(100)-oriented tetragonal Al3PAs2 surface (space group #119), 10.0 Å film / r2SCAN / mean nearest-neighbour distance 2.391 Å / film thickness measured between the outermost atomic centers 8.418 Å / minimum interatomic distance 2.326 Å
trigonal intermetallic Ag3In3Sn2 (space group #156), substitutional zinc on the indium site (next to 9 In and 3 Sn), 1 in 12 / LDA / DOS near E_F (about ±0.4 eV) 0.390 states/eV per atom
orthorhombic yttrium scandium indium nitride (YSc2In2N5) (space group #44), (010) facet, 9.4 Å film / PBE / calculated direct gap E_g,dir 1.334 eV
gallium monoselenide, freestanding sheet / HSE06+D3(BJ) / ionization potential 6.2 eV
BN (space group F-43m), (110) surface, 12.8 Å film / PBEsol (remark: doubtful: it includes the strain energy of another functional's geometry) / surface formation energy 3.1 J m⁻²
trigonal cadmium zinc oxide (CdZnO2) (space group #156) / PBEsol / K_0 117 GPa
1T-titanium(IV) selenide, freestanding sheet, 1 layer / PBEsol / DOS near E_F (about ±0.2 eV) 0.306 states/eV per atom
tetragonal barium tellurate (space group #88) / TPSS (remark: doubtful: it includes the strain energy of another functional's geometry) / formation energy -1.7 eV/atom
cubic Ca4TeSe3 (space group #221) / PBEsol / K_0 48 GPa
Ta4NbC5 (space group C2/m), (100) surface, 4.6 Å film / PET-OMAD-S (machine-learned potential) / surface formation energy 3.9 J m⁻²
galena (PbS) (space group Fm-3m), neutral Pb-on-S antisite, 54-atom cell, S-rich / PET-OMat-S (machine-learned potential) / formation energy E_f 4.2 eV
monoclinic YInSi2O7 (space group #5) / PBEsol (remark: doubtful: it includes the strain energy of another functional's geometry) / formation energy -2.8 eV/atom